Computed values

- Fe_Ga near the a-SiO2/a-InGaZnO4 interface (model 2), in the amorphous InGaZnO4, 4.1 Å away from interface 1: r²SCAN (remark: one site in one model; the glass itself may hold the carrier; the same calculation in HSE06 missed its lab check) +1/0 trap level above the valence band edge of amorphous InGaZnO4 0.54 eV
- oxygen vacancy (V_O) close to the interface between amorphous Al2O3 and amorphous InGaZnO4, in the amorphous InGaZnO4, 1.6 Å away from interface 2: HISS (remark: one site in one model; a metastable level in HSE06; the glass itself may hold the carrier; includes a wider rearrangement of the stack; the same calculation in HSE06 missed its lab check) +1/0 trap level above the valence band edge of amorphous InGaZnO4 2.81 eV